{"formula": "aqueous Si–Ge hydrolysis (cluster: Si(GeH3)(OH)2-GeH3, model for: SiGe, reagent: H2O, assisting species: NH3)", "case": "associative pathway, 3 additional explicit waters, etchant concentration 1 mol/L", "xc": "LC-ωPBE-D3(BJ)/SMD//B3LYP-D4", "remark": "this method missed its lab check; in ωB97M-V/SMD it lies below a neighboring minimum, so is no barrier from that side", "Gibbs energy of activation Δ‡G for TS1 measured from the isolated reactants (formation of the Si-O bond, 25 °C) [kJ/mol]": 57.4, "free energy of the second transition state (Si–Ge bond breaking and hydrogen transfer) with respect to the isolated reactants at 25 °C [kJ/mol]": 53.7}
{"formula": "silicon-germanium bond oxidation reaction between HO2⁻(aq) and Si(OSiH3)(GeH3)2-GeH3 (cluster representation of SiGe with its native oxide on top)", "case": "reactants plus 3 explicit H2O, etchant conc. 1 M, multistep oxidative route", "xc": "ωB97M-V/C-PCM//B3LYP-D4", "remark": "this method missed its lab check; no saddle was found, so a constrained structure stands in for it; in ωB97M-V/SMD it lies below a neighboring minimum, so is no barrier from that side", "Gibbs energy of activation Δ‡G for TS1 measured from the isolated reactants (formation of the Si-O bond, 25 °C) [kJ/mol]": 23.1}
{"formula": "the aqueous cleavage of the Si-O bond of Si(OH)3-OSi(OH)3 (a cluster model of SiO2) by acid hydrolysis with H3O⁺", "case": "2 further explicit waters, etchant at 1 mol/L, associative path", "xc": "LC-ωPBE-D3(BJ)/SMD//B3LYP-D4", "remark": "this method missed its lab check; in ωB97M-V/SMD it lies below a neighboring minimum, so is no barrier from that side; probably too high, as the hydronium must stay beside the bond", "Gibbs free energy of the first transition state (Si-O bond formation and H transfer) relative to the separated reactants at 25 °C [kJ/mol]": 78.4}
{"formula": "aqueous reaction of water with the GeSn model cluster GeH3-SnH3 that breaks the Ge–Sn bond", "case": "model with 3 extra explicit waters, reacting directly in pure water without forming an adduct", "xc": "LC-ωPBE-D3(BJ)/SMD//B3LYP-D4", "remark": "this method missed its lab check; no saddle was found, so a constrained structure stands in for it; a structure keeps a stray imaginary mode", "free energy ΔG at 25 °C of the first activated complex, in which Ge-O forms as Ge-Sn breaks, taking the separated reactants as zero [kJ/mol]": 151.0}
{"formula": "Si–Br bond rupture by F⁻(aq) in the post-halogen-etch silicon model cluster SiH2(SiH3)–Br", "case": "associative pathway, 3 additional explicit waters, etchant concentration 1 mol/L", "xc": "ωB97M-V/C-PCM//B3LYP-D4", "remark": "this method missed its lab check; no saddle was found, so a constrained structure stands in for it", "Gibbs energy of activation Δ‡G for TS1 measured from the isolated reactants (formation of the Si-F bond, 25 °C) [kJ/mol]": 35.1, "ΔG of TS2 vs. separated reactants (Si–Br cleavage, 25 °C) [kJ/mol]": -41.9}
{"formula": "the aqueous cleavage of the Si-O bond of Si(OH)3-OSi(OH)3 (a cluster model of SiO2) by water", "case": "3 further explicit waters, in pure water, associative path", "xc": "LC-ωPBE-D3(BJ)/SMD//B3LYP-D4", "remark": "this method missed its lab check; in ωB97M-V/SMD it lies below a neighboring minimum, so is no barrier from that side", "ΔG‡(TS1) relative to separated reactants (Si–O formation + 2 H transfers, 25 °C) [kJ/mol]": 72.3, "free energy of the second transition state (Si–O bond breaking and hydrogen transfer) with respect to the isolated reactants at 25 °C [kJ/mol]": 75.2}
{"formula": "aq. HO2⁻ oxidation of SiF3-GeH3 (Si-Ge bond, cluster model for SiGe)", "case": "reactants plus 3 explicit H2O, etchant conc. 1 M, multistep oxidative route", "xc": "PBE0-D3(BJ)/SMD//B3LYP-D4", "remark": "this method missed its lab check; no saddle was found, so a constrained structure stands in for it", "Gibbs energy of activation Δ‡G for TS1 measured from the isolated reactants (formation of the Si-O bond, 25 °C) [kJ/mol]": 22.7}
{"formula": "aqueous oxidation of the Si-H bond of Si(OSiH3)(SiH3)2-H (a cluster model of silicon's native oxide) by HO2⁻", "case": "reactants plus 3 explicit H2O, etchant conc. 1 M, multistep oxidative route", "xc": "LC-ωPBE-D3(BJ)/SMD//B3LYP-D4", "remark": "this method missed its lab check; no saddle was found, so a constrained structure stands in for it", "Gibbs energy of activation Δ‡G for TS1 measured from the isolated reactants (formation of the Si-O bond, 25 °C) [kJ/mol]": 27.3}